First-principles data

wolframite-type indium orthoniobate, under uniaxial strain of +1.5% in the [010] direction, other dimensions fixed / G0W0+BSE / E_b (lowest direct exciton) 0.524 eV / photon energy of the first optically allowed exciton resonance 4.804 eV / photon energy at which the absorption coefficient reaches 10 μm⁻¹ 4.726 eV / reflectance (589 nm) 15.22 % / refractive index at 589 nm 2.279
tetragonal AuAlS2 [P42/m, tetragonal] / HSE06+BSE / E_b (lowest direct exciton) 0.852 eV / photon energy of the first optically allowed exciton resonance 4.234 eV / index of refraction n at a wavelength of 589 nm accounting for electron-hole attraction 2.257